Computed values

Crystal, Symmetry, System, Functional, Remark, Result
Ca2LaAl9, "R-3m, #166", "lanthanum-site barium, 1 in 4", hybrid DFT (HSE06), -, energy of substitution 1.13 eV
Pb4SnS5, "R-3m, #166", "lead-site gallium (site 3 of 4), 6.25% Ga", DFT (r2SCAN), -, calculated gap between the highest occupied and lowest unoccupied levels 0.000 eV
Ag2CuTaTe4, "P-42m, #111", -, hybrid DFT (HSE06), -, mean atomic volume 31.7 Å^3/atom
SrMg5, "P4/mmm, #123", "neutral magnesium vacancy defect (site 2 of 3), 54-atom cell, Mg-rich", MS-PBEl, doubtful, ΔEf 0.58 eV
ScMn3Ni6Cu6, "R3, #146", -, DFT-PBEsol, -, N(E) within ~0.4 eV of EF 0.648 states/eV per atom; DOS spin polarization near EF 2.32 %; maximum site-projected spin moment 3.350 μ_B; mixing energy relative to Sc2Ni3Cu3 and Mn2Ni3Cu3 in the R32 structure -5.063 meV/atom
Ta2MnSe4, P-1, "neutral Se vacancy (4-fold site), 28-atom cell", hybrid DFT (HSE06), -, total spin magnetic moment of the cell 0.039 μ_B; maximum site-projected spin moment 4.401 μ_B
Ba2Ga3Al4Ge, "P-4m2, #115", -, r2SCAN+SOC, -, N(E) within ~0.4 eV of EF 0.239 states/eV per atom
SrAsH, "R3m, #160", "neutral hydrogen vacancy defect, 48-atom cell, from the pure elements", r2SCAN+D3(BJ)-ATM, -, ΔEf 0.74 eV
La2Pt2Pd4B, "I4/mmm, #139", "neutral interstitial nitrogen atom, 36-atom cell", r2SCAN+SOC, -, N(E) within ~0.4 eV of EF 0.282 states/eV per atom
Sc2RhPd, P4/mmm, "Li substituting for Pd, 1 in 8", MACE-MPA-0 (machine-learned potential), -, energy of substitution 1.72 eV
V4Cr3, Cm, "(010) surface, 5.8 Å film", DFT (r2SCAN), -, surface energy σ 3.37 J/m²
Ge3Si3C2, "Pmm2, #25", "neutral silicon vacancy defect (site 2 of 3), 32-atom cell", GFN1-xTB (tight binding), -, N(E) within ~0.4 eV of EF 0.191 states/eV per atom
InSbS, "C2/m, #12", "nanosheet, 2 layers", mTASK, -, CBM depth below vacuum 2.75 eV
SrAg4Ge2, "P2/m, #10", "neutral interstitial oxygen atom, 28-atom cell, from the pure elements", SevenNet-l3i5 (machine-learned potential), -, ΔEf -1.69 eV
hexagonal Ga2S3, P61, "Ge substituting for S (site 3 of 3), 1 in 18", SevenNet-0 (machine-learned potential), -, energy of substitution 1.12 eV
LaAuO3, "P21/m, #11", "gold-site magnesium, 1 in 6", DFT (r2SCAN), -, calculated widest gap in the density of states around EF 2.049 eV; calculated gap between the highest occupied and lowest unoccupied levels 0.000 eV